Computed values

According to r2SCAN+rVV10, AlEt3 adsorbed on fluorinated anatase TiO2(101), with 5.2 terminal F and 5.2 bridging F per nm² (coverage 0.86 per nm², reacted: split into AlC2H5 (on F) and C4H10 (unbound), 2 Al-C bonds opened and 1 C-C bond formed) (remark: not checked against measurements; electrons probably enter the slab's conduction band, so it's sensitive to the cell and method; counts from the monomer, though the vapour can be largely dimers; other products may be lower) has a reactive adsorption energy from the gas (negative if exothermic) of -4.30 eV.
At the rev-vdW-DF2 level, adsorbed acetylacetonate on Al-terminated NiAl(100) (1.49 nm² cell, acac: acetylacetonate) (remark: not checked against measurements; at best metastable in rev-vdW-DF2; a forced packing, past saturation) shows a mean formation energy per adsorbate (4.7 per nm², against CH4(g), H2O(g) and H2(g)) of 3.61 eV.
At the r2SCAN molecular dynamics level, a PKA on the Mo sublattice of MoS2 (molybdenum(IV) sulfide) (2H polytype, coordination 6 to S, 150-atom box at 0 K, r2SCAN+rVV10-relaxed lattice, recoil direction about 3° from [10-10], 65° away from a neighbour bond, impact parameter 1.4 Å relative to the Mo atom 2.8 Å ahead, single 51.4 eV recoil trajectory) shows a kinetic energy of the struck atom (at 763.47 fs) of 0.46 eV and a kinetic energy of the struck atom (at 1144.77 fs) of 0.13 eV.
At the LAK on r2SCAN geometries level, an O atom (bonded to 1 In and 2 Ga; 2.85 Å from the defect) at an O vacancy (charge +2; the missing O was bonded to 1 In, 1 Ga and 1 Zn; nearest metals Zn at 2.2 Å, In at 2.4 Å, Ga at 2.7 Å, Ga at 3.2 Å and Ga at 3.8 Å) in In-Ga-Zn oxide (amorphous, 1:4:1 metal atomic ratio) (remark: such values missed their lab check; a learned potential made the glass) shows a quadrupole coupling C_Q of ¹⁷O of 5.81 MHz.
At the r2SCAN+rVV10 level, HBr on the pristine SrO-terminated (001) surface of tetragonal SrTiO3 (coverage 0.83 per nm², reacted: split into Br (on Sr) and H (on O), 1 Br-H bond opened) (remark: not checked against measurements; the real surface's reconstruction is left out; other products may be lower) shows a reactive adsorption energy from the gas (negative if exothermic) of -2.87 eV.
At the PBE0-D3(BJ)//ωB97X-D3(BJ) level, the gas-phase formation of RuH2(O)F2 and SiH3F from RuH(O)F3 and SiH4 via ligand exchange (remark: not checked against measurements; a species has a lower, rearranged form) shows a reaction enthalpy at 298 K of -155.6 kJ/mol.
At the binary-encounter-Bethe (BEB) theory on G0W0 levels//ωB97X-D3(BJ) level, gaseous BrF4 (name: bromine tetrafluoride) (remark: not checked against measurements) shows a total electron-impact ionization cross section at 200 eV of 7.56 Å², a total electron-impact ionization cross section at 500 eV of 4.97 Å² and a total electron-impact ionization cross section at 1000 eV of 3.15 Å².
According to DFT-r2SCAN, nickel at an interstitial site in m-hafnium dioxide (spin magnetic moments of 1 and 0 μB in charge states +3 and +2, respectively) (remark: the host also self-traps holes; such energies were too low in their lab check) has a vertical photoionization energy (hole release from charge +3) of 0.99 eV.
According to HISS, Fe on Ga's site next to interstitial H in β-Ga2O3 (C2/m) (on the Ga site with 6 O neighbours at a mean 2.00 Å, net spin 5 μB at charge +1 and 4 μB at charge 0, in a metastable form at charge +1) (remark: such values missed their lab check) has a relaxation energy (charge +1, from the geometry of charge 0) of 1.11 eV, a Huang Rhys factor (charge +1, from the geometry of charge 0) of 21, an effective phonon energy (charge +1, along the +1/0 configuration coordinate) of 47 meV, a relaxation energy (charge 0, from the geometry of charge +1) of 1.08 eV, a Huang Rhys factor (charge 0, from the geometry of charge +1) of 22 and an effective phonon energy (charge 0, along the +1/0 configuration coordinate) of 43 meV.
At the r2SCAN+rVV10 level, the reaction Sn-O + HBr → Sn-Br + H-O of one molecule with one Sn-O bond in non-crystalline SnO2 (at a typical 2.05 Å bond making Sn–O–Sn angles of 102° and 130°, target Sn bonded to 6 O, leaving O to 3 Sn) (remark: barely checked against measurements; a learned potential made the glass; other bonds change too; probably about 0.2 eV too low, to judge by coupled cluster on molecules; the search is unsure in glasses with a metal; includes a lasting rearrangement of the glass) shows a transition-state energy (relative to the free gas and the empty glass) of 4.93 eV.
According to HSE06 ΔSCF on r2SCAN geometries, an O atom (of a hydroxyl; neighbours In at 2.07 Å (which has 5 O), In at 2.15 Å (6 O); H at 0.989 Å; 0.99 Å from the defect) at interstitial H (charge +1; as a hydroxyl; nearest metals Zn at 2.4 Å, In at 2.6 Å, In at 2.7 Å, In at 2.7 Å and Zn at 3.0 Å) in a-InZnO (In:Zn = 2:1) (remark: a learned potential made the glass; includes a lasting rearrangement of the glass; without the cell's charged background, about 0.2 eV higher per unit of positive charge) has a core-level O 1s binding-energy shift (relative to its element's mean in the defect-free film) of 1.34 eV.
According to optB86b-vdW on r2SCAN geometries, Zn solute in Ta (tantalum metal) (Im-3m, cubic) (remark: the same calculation in r2SCAN missed its lab check) has an equilibrium activation energy of diffusion as an interstitial, from its most stable site of 3.78 eV.
At the PBEsol on HSE06 geometries level, a tellurium atom occupying an arsenic lattice site complexed with arsenic on the gallium site in zinc blende gallium(III) arsenide (charge 0, spin 1/2, about C3v symmetry, nucleus: Ga with 4 As at 2.45 to 2.46 Å, 3.18 Å from the atom with the most spin, mean of 3 alike) shows a net spin on the atom (in its Voronoi cell) of 0.012 electrons.
At the DFT-r2SCAN level, an O atom (bonded to 2 Ga and 1 Zn; 3.40 Å from the defect) at interstitial H (charge -1; as a hydroxyl; nearest metals Ga at 2.5 Å, Zn at 2.5 Å, Zn at 2.5 Å, Zn at 2.6 Å and Ga at 2.7 Å) in a-GaZnO (Ga:Zn = 2:1) (remark: not checked against measurements; a learned potential made the glass; metals trap two of the electrons; includes a lasting rearrangement of the glass; without the cell's charged background, about 0.2 eV higher per unit of positive charge; with the core hole its sign may differ) shows an initial-state O 1s binding-energy shift (relative to its element's mean in the defect-free film) of 0.13 eV and an initial-state O 1s binding-energy shift (relative to the same atom without the defect) of 0.10 eV.
According to DFT-r2SCAN, an O atom (bonded to 1 In and 2 Ga at 1.84 to 2.13 Å) in In-Ga-Zn oxide (amorphous, 3:1:1 metal atomic ratio) (quenched, defect-free, sample ID 6) (remark: such values missed their lab check; a learned potential made the glass) has a quadrupole coupling C_Q of ¹⁷O of 5.54 MHz and a field-gradient asymmetry η of 0.25.
At the r2SCAN+rVV10 level, wurtzite GaN co-doped with Be (4.17% of cation sites) and Si (4.17% of cation sites) (zero stress, one Ga44Be2Si2N48 special quasirandom structure (SQS), single-domain) (remark: this method missed its lab check) shows a piezoelectric constant d33 of 2.5 pm/V, a piezoelectric constant d31 of -1.3 pm/V, a piezoelectric constant d15 of -2.8 pm/V and a piezoelectric constant d33,f of a clamped film (along c) of 1.84 pm/V.